Computed values

When SrHfP2O8 (P-3) is calculated with DFT (PBEsol), the average electron effective mass is 0.67 m₀.

When tetragonal AcKSe4Sn2 (I4/mmm) is calculated with HSE06 hybrid DFT, the formation energy from the elements is -1.2 eV per atom.

When tetragonal Ag2RuSc3 (P4/mmm) (uniaxially strained by -1% along [001]) is calculated with LAK, the density of states within about 0.2 eV of the Fermi energy is 0.594 states/eV per atom, the strain energy is 0.590 meV atom⁻¹ and the uniaxial stress (tension positive) is -0.805 GPa.

We ran HSE12 on tetragonal CuKNa4O2Se (P4/mmm) and found that its theoretical energy band gap is 3.2 eV.

When tetragonal Hg5S2SeTe2 (I-4m2) is calculated with DFT (PBEsol) (remark: without LO-TO splitting), the ω_max(Γ) is 229 cm-1.

When tetragonal Ca2O7SrTi2 (I4/mmm) is calculated with BEEF-vdW, the cell volume per atom is 13 Å^3/atom.

When orthorhombic AuGaSSe (I212121) is calculated with HSE06 hybrid DFT, the cell volume per atom is 23 Å^3/atom.

When trigonal CN4Nb2Ta3 (P3m1) is calculated with r2SCAN meta-GGA, the density of states within about 0.2 eV of the Fermi energy is 0.282 states/eV per atom.

We ran r2SCAN meta-GGA on tetragonal Ge3Nb2Si5W2 (P4mm) and found that its intrinsic resistivity at 300 K is 18 μΩ·cm.

When La4Cu2LiZnSi4 (Imm2) is calculated with DFT (PBEsol), the bulk modulus K is 78 GPa.

When cubic CuIn4 (Pm-3m) is calculated with rev-vdW-DF2, the formation energy from the elements is 0.1 eV per atom.

We ran r2SCAN+SOC on rhombohedral Ag2AuSr (R3m) and found that its cell volume per atom is 25 Å^3/atom.

We ran r2SCAN meta-GGA on tetragonal FeTi4 (I4/m) (under biaxial strain of -0.8% in the (001) plane) and found that its out-of-plane strain ε_⊥ for the (001) orientation is 0.560 %.

When trigonal Cd3MgS3Se (P3m1) (ε_biax = +2.4% in the (0001) plane, all other strains zero) is calculated with PET-MAD-S 1.6 (machine-learned potential), the strain energy is 11.29 meV atom⁻¹ and the mean biaxial stress (tension positive) is 2.825 GPa.

When tetragonal GeMg2N4Sn (I-4) is calculated with DFT (PBEsol), the formation energy from the elements is -0.5 eV per atom.

We ran DD-r2SCANH on tetragonal AlNbO4 (I-4m2) and found that its theoretical minimum direct band gap is 3.996 eV.

When cubic AlCo2Cr (Fm-3m) (under biaxial strain of -1% in the (001) plane) is calculated with rSCAN, the theoretical energy band gap is 0.0 eV. Measurements on unstrained AlCo2Cr (L2_1, Fm-3m) find a band gap of 0 eV (metallic, no gap).

We ran HSE06 hybrid DFT on tetragonal Ga2MgP4Si (I-42m) (with the lattice vectors of MgGa2SiAs4) and found that its theoretical minimum direct band gap is 1.882 eV.

We ran PET-MAD-S 1.6 (machine-learned potential) on GaAl4N5 (I-4) and found that its elastic stiffness coefficient c44 is 186.0 GPa, its Poisson's ratio from the Hill-averaged bulk and shear moduli is 0.230, its hardness (Vickers, empirical estimate) is 19.31 GPa, its isotropic aggregate V_P is 9.706 km s⁻¹, its v_t (polycrystal) is 5.749 km s⁻¹ and its θ_D from elastic constants is 862.2 K.

We ran HSE06 hybrid DFT on 3R delafossite CuO2Y (ε_biax = +2% in the (11-20) plane, all other strains zero) and found that its theoretical minimum direct band gap is 4.074 eV, its strain energy is 11.83 meV atom⁻¹ and its mean biaxial stress (tension positive) is 5.927 GPa.

We ran DFT (PBEsol) on tetragonal AuLiPtTi (I-4m2) (with the lattice vectors of TiPtAuCu) and found that its bulk resistivity × MFP, c direction is 77.65 10⁻¹⁶ Ω m².

When monoclinic Al2MgS3Se (Cm) is calculated with r2SCAN meta-GGA, the maximum zone-centre vibrational frequency of the computational cell is 476.7 cm-1 and the mixing energy relative to MgAl2Se4 and MgAl2S4 in the P-42m structure is 3.957 meV atom⁻¹.

When trigonal C4SiTaTi2 (P3m1) is calculated with r2SCAN meta-GGA, the a-axis lattice constant is 3.284 Å, the unit-cell edge length c is 10.88 Å, the mass density is 5.768 g/cm³, the ⟨d_NN⟩ is 1.982 Å, the shortest center-to-vertex distance in the Si coordination polyhedron is 1.877 Å and the longest Si bond length in the first coordination shell is 1.992 Å.

We ran vdW-DF2 on triclinic AcAg2BS3Se (P1) and found that its theoretical energy band gap is 0.4 eV.